r2SCAN+U+rVV10 predicts that Mn13(As3O6)4(OH)14 in P-1 has a calculated band gap of 2.4 eV.